First-principles data

IrPd2NiGe2 (P-4m2), (001) surface, 12.7 Å film; PBEsol; density of states within about 0.2 eV of the Fermi level: 0.479 states/eV per atom
(100) Si5C surface (I-4m2), d_slab = 7.1 Å, hydrogen termination; PBEsol+D3(BJ); ionization energy: 4.07 eV
Bi2Te3 (R-3m), sheet, 2 layers; HSE06+D3(BJ); electron affinity: 4.33 eV; vs experiment: Bi2Te3 (R-3m): electron affinity = 5.2 eV
GeSb2Te4 (R-3m), neutral germanium-site vacancy (V_Ge), 28-atom supercell; PBEsol; mean outward shift of the defect site's first shell of neighbours: -0.081 Å; largest shift of a host atom: 0.388 Å
C3Si2 (R3m), neutral silicon-site vacancy (V_Si) (site 1 of 4), 40-atom supercell; PBEsol (remark: doubtful); net spin moment of the cell: 0.375 μB; largest spin moment on one atom: 0.082 μB
HfSSe (C2/m); r2SCAN+rVV10; mean electron effective mass: 0.59 m_e
(100) BaCaZr2O6 surface (Imm2), 8.8 Å thick layer; PBEsol; ionization energy: 5.94 eV
Ga2NAs, (11-20)-oriented slab, approximately 7 Å thick, indexed in the ordered unit cell, with P on the outermost As sites; r2SCAN+rVV10; ionization energy: 5.29 eV